Computed values

hybrid DFT (HSE06) predicts that an ordinary Si–Si bond with 2 extra Cl atoms near the SiO$_2$/Si(001) interface, with the SiO$_2$ nitrided (1.2 Å deep in Si, measured from interface 1) (remark: one site in one model; the passivant doesn't stay bonded at the defect; not checked against measurements) has a binding energy of 2 Cl atoms with respect to free atoms, positive for bound, Fermi level at the Si conduction-band edge of 3.29 eV.